First-principles data

Q: What does PBEsol ΔSCF on r2SCAN+rVV10 geometries give for an I atom (in ISi; bonded to Si) of reacted SiI4 (split into ISi (on Rh) and 3 × I (on Rh)) on clean Rh(111) (θ = 1.01 nm⁻²) (remark: not checked against measurements; other products may be lower; a charge-transfer final state, so the main line may lie higher)?
A: The I 3d5/2 core-electron binding energy shift (ΔCEBE) relative to I bound to Si in an isolated SiI4 molecule once the adsorbate-free substrate's work function is added is -1.63 eV.

Q: What does r2SCAN with a full core hole give for an O atom (neighbours Zn at 1.99 Å (which has 4 O), In at 2.17 Å (5 O), In at 2.28 Å (6 O), In at 2.38 Å (6 O); 2.6 Å from the defect) at an O vacancy (charge +2; the missing O was bonded to 3 In; nearest metals In at 2.4 Å, In at 2.6 Å, In at 2.9 Å, In at 2.9 Å and Zn at 3.2 Å) in In-Ga-Zn oxide (amorphous, 10:1:1 metal atomic ratio) (broadening of 1 eV, energy axis shifted so the ZnO peak matches experiment) (remark: such values missed their lab check; a learned potential made the glass)?
A: The O K-edge absorption onset at a cross section of 0.25 Mb is 531.20 eV, the absorption-weighted mean photon energy ⟨E⟩ at the O K edge from 528 to 548 eV is 537.74 eV, the photon energy of the 1st of 2 absorption maxima at the oxygen K edge is 532.7 eV and the O K-edge absorption peak energy (2nd of 2 peaks) is 539.0 eV.

Q: What does harmonic transition-state theory on rev-vdW-DF2 give for the reaction Ru(PhEt)* → Ru* + PhEt* on Ru(0001) (PhEt: ethylbenzene) (remark: this method missed its lab check on barriers; DFT didn't follow the whole path)?
A: The log10 of the forward rate constant in s⁻¹ at 200 °C is 4.3, the log10 of the forward rate constant in s⁻¹ at 300 °C is 5.5, the log10 of the forward rate constant in s⁻¹ at 400 °C is 6.4 and the log10 of the backward rate constant in site⁻¹ s⁻¹ at 300 °C and unit coverages is 2.0.

Task: estimate the PBE0-D3(BJ)//ωB97X-D3(BJ) result for the gas-phase dissociative ionization e⁻ + AlCl(OEt) → AlCl + OEt⁺ (rearranged) + 2 e⁻ (remark: not checked against measurements).
Answer: thermochemical threshold E_th(0 K) 9.14 eV

Task: estimate the B2GP-PLYP-D3(BJ)//ωB97X-D3(BJ) result for gaseous V(NH2)2 (name: diamidovanadium) (remark: not checked against measurements).
Answer: AIE 6.88 eV and vertical electron affinity 0.12 eV

Task: estimate the HSE06 result for an O vacancy near the interface of Hf0.5Zr0.5O2/SiO2 on Si(001) (2.6 Å into the amorphous SiO2 from interface 3, the second interface of SiO2 with Hf0.5Zr0.5O2, at a site bonded to 1 Hf + 1 Si) (remark: one site in one model; this method missed its lab check).
Answer: configuration coordinate displacement ΔQ for the +2/+1 transition 5.9 amu^½ Å

Task: estimate the B2GP-PLYP-D3(BJ)//ωB97X-D3(BJ) result for the gas-phase dissociation InMe2(SiCl3) → InMe(SiCl3) + CH3 (remark: not checked against measurements).
Answer: D_0 2.60 eV

Q: What does HSE06 give for a Mn substitutional on Ga in hexagonal GaN (charge -1, spin 5/2, about C3v symmetry, nucleus: Ga with 4 N at 1.91 to 1.96 Å, 3.18 Å from the atom with the most spin, mean of 3 alike) (remark: the isotropic part lacks core polarization)?
A: The isotropic hyperfine parameter a(⁶⁹Ga) is 8.38 MHz and the Ga-69 dipolar hyperfine constant A_dip (A∥ = A_iso + 2A_dip) is 0.61 MHz.

Q: What does HSE06 on r2SCAN geometries give for a Ga atom (bonded to 4 O; 3.51 Å from the defect) at an O vacancy (charge +2; the missing O was bonded to 1 In and 2 Ga; nearest metals In at 2.3 Å, Ga at 2.5 Å, Zn at 2.9 Å, Ga at 3.1 Å and Ga at 3.5 Å) in reduced-density amorphous InGaZnO4 (ρ = 5.53 g cm⁻³) (remark: such values missed their lab check; a learned potential made the glass)?
A: The C_Q(⁷¹Ga) is 12.7 MHz.

Q: What does HSE06 give for In,Nb-codoped polar orthorhombic ZrO2 (Pca2₁) with 12.5% In and 12.5% Nb on the cation sites (fully relaxed, single Zr24In4Nb4O64 SQS) (remark: not checked against measurements)?
A: The calculated bandgap energy (counting any defect levels) is 4.74 eV.

Task: estimate the PBE0-D3(BJ) result for the gas-phase reaction ZnMe(SH) → ZnMe + SH (remark: not checked against measurements).
Answer: bond dissociation energy at 298 K (as an enthalpy) 355.8 kJ mol⁻¹ and entropy of reaction, ΔS_rxn (T = 298 K, P = 1 bar) 124 J/(mol K)

Q: What does RPBE//rev-vdW-DF2 give for *AlHF2 → *AlHF + *F on the Al/Rh-terminated RhAl(110) facet?
A: The forward activation barrier from the adsorbed reactant is 1.10 eV and the apparent activation energy relative to the gas-phase reactant is -0.93 eV.

Task: estimate the ωB97M-V/SMD//B3LYP-D4 result for the aqueous cleavage of the Si-H bond of SiH(SiH3)2-H (a cluster model of silicon) by HF with acetic acid (3 additional explicit water molecules, 1 M preassociated etchant, associative pathway) (remark: this method missed its lab check).
Answer: gas-phase electronic contribution to the activation free energy at 25 °C 88.5 kJ mol⁻¹, continuum solvation correction ΔΔG_solv to the free-energy barrier at 25 °C -64.4 kJ mol⁻¹, ΔZPE term of the free-energy barrier ΔG‡ at 25 °C 5.5 kJ mol⁻¹, thermal enthalpy term in the activation free energy at 25 °C 0.5 kJ mol⁻¹ and activation entropy term −TΔS‡ at 25 °C 53.9 kJ mol⁻¹

Task: estimate the PW6B95-D3(BJ)//ωB97X-D3(BJ) result for the ligand redistribution NbBr5(g) + Al(C2H5)3(g) → Nb(C2H5)Br4(g) + Al(C2H5)2Br(g) (remark: not checked against measurements).
Answer: ΔH_r(T = 298 K) -64.9 kJ mol⁻¹

Task: estimate the CCSD(T)//ωB97X-D3(BJ) result for the VBr3⁺ + Br + 2e⁻ channel in electron ionization of gaseous VBr4 (remark: not checked against measurements; some of this molecule's thresholds have a large triples correction).
Answer: thermochemical threshold E_th(0 K) 11.29 eV

Task: estimate the CCSD(T)//PBE0-D3(BJ) result for the gas-phase reaction InMe2(NH2) → InMe2 + NH2 (remark: not checked against measurements).
Answer: bond dissociation energy at 298 K (as an enthalpy) 322.1 kJ mol⁻¹